LDA gives the (010) surface of CaAgGe2 (space group P21/m) (6.4 Å film) a γ$_{surf}$ of 0.9 J/m2.
r²SCAN predicts that the (010) surface of Ga2AlPAs2 (space group Imm2) (5.9 Å film) has a γ$_{surf}$ of 0.8 J/m2.
r²SCAN gives a (001)-oriented surface of orthorhombic AuIn$_{2}$Pd$_{8}$ (space group Immm) (18.0 Å film) a γ$_{surf}$ of 1.5 J/m2.
r²SCAN gives the (010) surface of BaPdIn (space group C2/m) (4.7 Å film) a γ$_{surf}$ of 0.8 J/m2.
GGA-PBEsol predicts that the (001) surface of Ca2SiO4 (space group C2/c) (11.9 Å film) has a γ$_{surf}$ of 0.7 J/m2.
WC predicts that the (100) surface of In3Al2As4Sb (space group Imm2) (8.5 Å film) (remark: doubtful: it includes the strain energy of another functional's geometry) has a γ$_{surf}$ of 0.6 J/m2.
PET-MAD-S 1.6 (machine-learned potential) predicts that a (100)-oriented surface of tetragonal GaHfV (space group P4/nmm) (3.7 Å film) has a γ$_{surf}$ of 2.4 J/m2.
r²SCAN gives the (11-20) surface of LuBiO3 (space group R3c) (8.8 Å film) a γ$_{surf}$ of 1.1 J/m2.
r²SCAN gives a (010)-oriented surface of monoclinic Se$_{6}$SnSr$_{5}$ (space group C2/m) (19.6 Å film) a γ$_{surf}$ of 0.7 J/m2.
SevenNet-l3i5 (machine-learned potential) predicts that the (100) surface of PdNiAu6 (space group I4/mmm) (4.0 Å film) has a γ$_{surf}$ of 1.0 J/m2.
r2SCAN+D3(BJ)-ATM+SOC gives a (001)-oriented surface of orthorhombic BiCuPtS$_{3}$ (space group P2$_{1}$2$_{1}$2$_{1}$) (12.5 Å film) (remark: doubtful: it includes the strain energy of another functional's geometry) a γ$_{surf}$ of 0.5 J/m2.
SevenNet-l3i5 (machine-learned potential) predicts that a (110)-oriented surface of tetragonal Co$_{2}$Hf$_{3}$Rh (space group P4/mmm) (8.9 Å film) has a γ$_{surf}$ of 1.2 J/m2.
PBEsol+U gives a (110)-oriented surface of monoclinic KNaO$_{2}$Zn (space group C2/c) (9.7 Å film) (remark: doubtful: it includes the strain energy of another functional's geometry) a γ$_{surf}$ of 0.6 J/m2.
rev-vdW-DF2 predicts that the (11-20) surface of Au2Sb (space group P63/mmc) (6.2 Å film) (remark: doubtful: it includes the strain energy of another functional's geometry) has a γ$_{surf}$ of 0.9 J/m2.
Measurements on CaF2 (fluorite, Fm-3m) find a surface energy of 0.45 J/m² (controlled cleavage). r2SCAN+D4 gives a (311)-oriented surface of cubic CaF$_{2}$ (space group Fm$\bar{3}$m) (21.2 Å film) a γ$_{surf}$ of 1.2 J/m2.
r²SCAN predicts that a (11$\bar{2}$0)-oriented surface of trigonal AsPSb$_{2}$Zr$_{4}$ (space group P$\bar{3}$m1) (7.7 Å film) (remark: doubtful: it includes the strain energy of another functional's geometry) has a γ$_{surf}$ of 1.5 J/m2.
CHGNet 0.3.0 (machine-learned potential) predicts that a (11$\bar{2}$0)-oriented surface of trigonal Al$_{2}$In$_{2}$NP$_{3}$ (space group P3m1) (9.6 Å film) has a γ$_{surf}$ of 0.4 J/m2.
GGA-PBEsol gives a (11$\bar{2}$0)-oriented surface of hexagonal B$_{2}$Nb$_{4}$SSn (space group P$\bar{6}$m2) (8.2 Å film) a γ$_{surf}$ of 2.7 J/m2.
SevenNet-0 (machine-learned potential) predicts that a (001)-oriented surface of orthorhombic CoGeHf (space group Pnma) (14.2 Å film) has a γ$_{surf}$ of 1.9 J/m2.
PET-OMat-S (machine-learned potential) predicts that a (110)-oriented surface of tetragonal AlLa$_{5}$Mg$_{4}$ (space group P4/mmm) (5.5 Å film) has a γ$_{surf}$ of 0.7 J/m2.
GGA-PBEsol gives a (001)-oriented surface of orthorhombic Ca$_{2}$IrLa (space group Pnma) (9.8 Å film) a γ$_{surf}$ of 0.8 J/m2.
MACE-MPA-0 (machine-learned potential) gives a (110)-oriented surface of orthorhombic AgAu (space group Pmma) (12.2 Å film) a γ$_{surf}$ of 0.8 J/m2.
PET-MAD-S 1.6 (machine-learned potential) predicts that a (11$\bar{2}$0)-oriented surface of CGaTi$_{2}$ MAX phase (space group P6$_{3}$/mmc) (6.1 Å film) has a γ$_{surf}$ of 2.5 J/m2.
HSE12 gives a (110)-oriented surface of tetragonal Co$_{4}$Ga$_{3}$Ge (space group P4/mmm) (10.0 Å film) (remark: doubtful: it includes the strain energy of another functional's geometry) a γ$_{surf}$ of 0.6 J/m2.
r²SCAN gives a (010)-oriented surface of monoclinic Be$_{2}$HgS$_{4}$Zn (space group Cm) (3.7 Å film) a γ$_{surf}$ of 0.2 J/m2.
HSE gives a (11$\bar{2}$0)-oriented surface of trigonal H$_{6}$K$_{2}$NiPd (space group P$\bar{3}$m1) (11.2 Å film) (remark: doubtful: it includes the strain energy of another functional's geometry) a γ$_{surf}$ of 0.3 J/m2.
SevenNet-l3i5 (machine-learned potential) gives a (001)-oriented surface of orthorhombic Bi$_{2}$SSe$_{2}$ (space group Pnma) (17.3 Å film) a γ$_{surf}$ of 0.2 J/m2.
GGA-PBEsol gives a (10$\bar{1}$1)-oriented surface of rhombohedral Fe$_{7}$Pt$_{6}$ (space group R$\bar{3}$m) (12.2 Å film) a γ$_{surf}$ of 2.2 J/m2.
GGA-PBEsol predicts that the (11-20) surface of PtPdAgB (space group R3m) (4.6 Å film) has a γ$_{surf}$ of 1.6 J/m2.
GGA-PBEsol gives a (10$\bar{1}$0)-oriented surface of hexagonal Bi$_{2}$GeZr$_{6}$ (space group P$\bar{6}$2m) (13.2 Å film) a γ$_{surf}$ of 1.4 J/m2.
SevenNet-0 (machine-learned potential) predicts that a (10$\bar{1}$0)-oriented surface of hexagonal HfMn$_{2}$ (space group P6$_{3}$/mmc) (8.4 Å film) has a γ$_{surf}$ of 2.1 J/m2.
SevenNet-0 (machine-learned potential) predicts that a (010)-oriented surface of orthorhombic AsPVW (space group Pmn2$_{1}$) (17.1 Å film) has a γ$_{surf}$ of 1.6 J/m2.